First-principles data

Within r2SCAN+rVV10 and r2SCAN, C$_{24}$H$_{20}$BRb (rubidium tetraphenylborate) (I$\bar{4}$2m, #121) is found to have a maximum e$_{33}$ over all directions of 0.03 C m⁻², a magnitude of the hydrostatic piezoelectric coefficient d$_h$ of 0.0 pC/N, a largest electromechanical coupling k_t² of 0.2 %, a largest thin-film piezoelectric coefficient e$_{31}$,f of 0.05 C m⁻² and a highest figure of merit for piezoelectric energy harvesting of 0.09 GPa. Ca$_2$NBr (calcium nitride bromide) (R$\bar{3}$m, #166) (calculated at 300 K) was studied in r²SCAN, where its lattice thermal conductivity κ$_L$ of an individual 100 nm crystallite along the a axis equals 5.1 W/m·K, its phonon thermal conductivity in the b direction inside one 100 nm grain equals 5.1 W/m·K and its lattice thermal conductivity along the c axis within a single 100 nm grain equals 2.2 W/m·K. Ca3BiAs (Pmmn) was studied in HSE06+SOC, where its 600 K intrinsic carrier concentration equals 1.1e+16 cm⁻³ and its 900 K intrinsic carrier concentration equals 4.9e+17 cm⁻³. Within r2SCAN+SOC, AuInSe$_2$ (I$\bar{4}$2m, #121) is found to have an intrinsic thermopower at 900 K with a scattering rate proportional to the density of states of -897 μV K⁻¹. Within r²SCAN, wurtz-stannite Cu$_2$MgSiS$_4$ is found to have a pressure coefficient dω/dp of the highest optical phonon of 6.8 cm-1/GPa, a mode Grüneisen parameter of the highest-frequency phonon of 1.06, a lowest Grüneisen parameter among modes from 50 cm-1 upward of -0.8 and a bulk modulus of 80 GPa. Within r²SCAN, Y$_5$Ge$_3$ (P6$_3$/mcm, #193) (remark: without LO-TO splitting) is found to have a highest-frequency Γ mode without LO–TO splitting of 211 cm-1. The Se 3d5/2 core level of zinc-blende CdSe (F-43m) was studied in HSE, where its E$_B$ referred to the valence-band maximum (VBM) equals 52.26 eV. CoSiF6 (R-3) (at 600 K) was studied in r2SCAN+U, where its frequency at 50% cumulative lattice thermal conductivity equals 64 cm-1 and its frequency at 90% cumulative lattice thermal conductivity equals 280 cm-1. Ba$_3$Y$_2$F$_{12}$ (P4/mbm, #127) (calculated at 300 K) was studied in r²SCAN, where its upper cut-off frequency enclosing 50% of the integrated spectral thermal conductivity κ(ω) for 100 nm grains equals 53 cm-1 and its upper cut-off frequency enclosing 90% of the integrated spectral thermal conductivity κ(ω) for 100 nm grains equals 362 cm-1. MgCdTeSe (R3m) was studied in r2SCAN and r2SCAN+rVV10, where its total (electronic + ionic) dielectric constant equals 8.5. LiEuO2 (Pnma) was studied in r²SCAN, where its average on-site harmonic force constant for lithium equals 75 N/m, its average on-site harmonic force constant for europium equals 209 N/m and its average on-site harmonic force constant for oxygen equals 118 N/m. Within r²SCAN, ZnGaAlSe$_4$ (I$\bar{4}$, #82) (remark: signs depend on the cell's orientation) is found to have a linear electro-optic coefficient r$_{63}$ of -2.35 pm/V, a linear electro-optic coefficient r$_{41}$ of -2.27 pm/V, a linear electro-optic coefficient r$_{13}$ of -0.02 pm/V and a linear electro-optic coefficient r$_{51}$ of 0.01 pm/V. Electrons in CaLaNS (R3m) was studied in r2SCAN+SOC, where its Seebeck coefficient α for a doping density of 1e+18/cm³ at 300 K equals -563 μV K⁻¹, its Seebeck coefficient α for a doping density of 1e+19/cm³ at 300 K equals -366 μV K⁻¹, its Seebeck coefficient α for a doping density of 1e+20/cm³ at 300 K equals -179 μV K⁻¹ and its Seebeck coefficient α for a doping density of 1e+21/cm³ at 300 K equals -51 μV K⁻¹. N-type carriers in Ga$_2$Te$_5$ (digallium pentatelluride) (I4/m, #87) was studied in PBEsol on HSE06 bands+SOC (remark: The mobility isn't shown to be converged with the carriers' mesh of wavevectors), where its drift mobility μ$_d$ at T = 300 K equals 310 cm²/(V s), its μ$_w$ (300 K) equals 140 cm²/(V s), its D(300 K) equals 8.0 cm²/s, its carrier momentum relaxation time τ$_m$ at T = 300 K equals 40 fs, its m*$_{cond}$(300 K) equals 0.22 m_e and its m*$_{DOS}$ (all valleys, 300 K) equals 0.59 m_e. Within r²SCAN, Ag3F8 (P21/c) (at 300 K) is found to have an upper cut-off frequency enclosing 50% of the integrated spectral thermal conductivity κ(ω) for 100 nm grains of 45 cm-1 and an upper cut-off frequency enclosing 90% of the integrated spectral thermal conductivity κ(ω) for 100 nm grains of 177 cm-1. Within r2SCAN+U and HSE06, MnBO$_3$ (C2/c, #15) is found to have a wavenumber of the highest-lying longitudinal polar phonon of 1378 cm-1.